First-principles data

Within revPBE, NaLiSO in #156 is found to have a directional harmonic mean hole mass ⟨1/m_h*⟩⁻¹ of 1.258 m0.
Within r2SCAN+D3(BJ), Mo₄S₇Se in #8 is found to have a directional harmonic mean hole mass ⟨1/m_h*⟩⁻¹ of 0.753 m0.